DFT results

Within DFT-HSE06, cubic scandium monoselenide (No. 216) is found to have a DOS within ~0.2 eV of EF of 0.461 states/eV per atom and an average vF of 5.740 10⁵ m/s.

Within PET-OMat-S (machine-learned potential), hexagonal Ba3BSbO3 (No. 194) is found to have a C44 of 21.01 GPa, a Poisson's ratio (Hill) of 0.250, a vL (polycrystal) of 3.820 km/s, a polycrystalline transverse sound velocity of 2.205 km/s and a Debye temperature (elastic) of 247.4 K.

orthorhombic La3As2S (No. 71) was studied in DFT-HSE06, where its lowest zone-center optical phonon frequency (negative if imaginary) equals 94.93 cm^-1.

Within DFT (LDA), tetragonal Pb2SnGeAs4 (No. 82) (remark: doubtful: the cell is unstable against strain in DFT) is found to have a C11 of 103.9 GPa, a C12 of 58.11 GPa, a C13 of 36.59 GPa, a C33 of 28.04 GPa and a C44 of 12.71 GPa.

Within PET-MAD-S 1.6 (machine-learned potential), orthorhombic Sn4Se3Te (No. 47) is found to have an E_form of -0.37 eV atom⁻¹.

NaCl-type mercuric oxide was studied in DFT-r2SCAN, where its DOS within ~0.4 eV of EF equals 0.358 states/eV per atom and its maximum zone-centre phonon frequency ω_max of the modelled cell equals 318.7 cm^-1.

Within DFT (LDA), trigonal Ni3Co2Cu (No. 164) is found to have a calculated band gap of 0.00 eV.

Within PET-MAD-S 1.6+D3(BJ) (machine-learned potential), tetragonal BaYS2F (No. 123) is found to have a volume per atom of 24.6 Å³/atom.

trigonal Sr3Ti2ZrO9 (No. 164) was studied in DFT-HSE06, where its E_form equals -3.31 eV atom⁻¹.

orthorhombic BaPdAs2 (No. 63) was studied in PET-MAD-S 1.6 (machine-learned potential), where its E_form equals -0.94 eV atom⁻¹.

Within DFT-HSE06, CaAu2GaGe (I4mm) (on the lattice of CaRh2GaGe) is found to have a calculated band gap of 0.00 eV.

cubic ZnLaYAl (No. 216) was studied in DFT-HSE06 (remark: without LO-TO splitting), where its highest-frequency Γ mode without LO–TO splitting equals 219 cm^-1.